## β-Ga2O3, defect pair of beryllium replacing gallium and a gallium-site vacancy, charge -1, spin 1/2, on the Ga site with 4 O at a mean 1.84 Å and the Ga site with 6 O at a mean 2.00 Å, about C1 symmetry, nucleus: Ga with 5 O at 1.86 to 2.05 Å, 2.72 Å from the atom with the most spin
HSE06 results
remark: this charge is never the stable one; the ground state is unsure; the isotropic part lacks core polarization
smallest-magnitude principal value of the ⁶⁹Ga hyperfine tensor: -8.50 MHz
⁶⁹Ga principal hyperfine coupling constant (second largest in magnitude): -11.5 MHz
principal value of A(⁶⁹Ga) with the greatest magnitude: -11.6 MHz

## wurtzite GaN [P63mc], Ca on Ga's site next to interstitial Li, charge +1, spin 1/2, about Cs symmetry, nucleus: Ga with 4 N at 1.93 to 1.95 Å, 4.6 Å from the atom with the most spin, mean of 2 alike
HSE06 results
remark: the isotropic part lacks core polarization
smallest-magnitude principal value of the ⁶⁹Ga hyperfine tensor: 2.49 MHz
⁶⁹Ga principal hyperfine coupling constant (second largest in magnitude): -7.71 MHz
principal value of A(⁶⁹Ga) with the greatest magnitude: -7.93 MHz